{"formula": "NaBTiO4", "sg": "I-4", "case": "point defect Cd_B, substitution level 1/5", "xc": "RS-DDH", "M_tot per cell [Bohr magnetons]": 1, "max. atomic spin moment ms [Bohr magnetons]": 0.089}
{"formula": "ordered Al0.5Ga0.5N", "sg": "P3m1", "case": "point defect Va_Al⁰ (site 1 of 2), periodic cell with 32 atoms", "xc": "r2SCAN", "remark": "doubtful: two programs disagree under PBEsol", "M_tot per cell [Bohr magnetons]": 3.001}
{"formula": "Fe", "sg": "Fm-3m", "case": "V substituting for Fe, 1 in 27", "xc": "TM", "remark": "doubtful: the cells may be in different spin or electronic states, so their differences needn't come from the stated change", "M_tot per cell [Bohr magnetons]": 29.09}
{"formula": "Al6BP7", "sg": "R3m", "case": "neutral Al vacancy (site 5 of 6), 56-atom cell", "xc": "LDA", "remark": "doubtful: the moment doesn't fit the electron count, so bands are partly filled on this k-mesh", "M_tot per cell [Bohr magnetons]": 1.22, "max. atomic spin moment ms [Bohr magnetons]": 0.579}
{"formula": "Cr2K2O7", "sg": "C2/c", "case": "vanadium-on-chromium substitution, substitution level 1/8", "xc": "r2SCAN", "M_tot per cell [Bohr magnetons]": 1, "max. atomic spin moment ms [Bohr magnetons]": 0.696}
{"formula": "Mg2InVO6", "sg": "R3", "case": "neutral V-on-In antisite, 40-atom cell", "xc": "LDA", "M_tot per cell [Bohr magnetons]": 2, "max. atomic spin moment ms [Bohr magnetons]": 0.417}
{"formula": "wurtzite MgTe", "sg": "P63mc", "case": "In substituting for Mg, 1 in 18", "xc": "r2SCAN", "M_tot per cell [Bohr magnetons]": 0.972, "max. atomic spin moment ms [Bohr magnetons]": 0.227}
{"formula": "Ga2Ca3O6", "sg": "I4/mmm", "case": "point defect N_O (2-fold site), N doping level: 8.33%", "xc": "r2SCAN+D3(BJ)-ATM", "M_tot per cell [Bohr magnetons]": 1, "max. atomic spin moment ms [Bohr magnetons]": 0.643}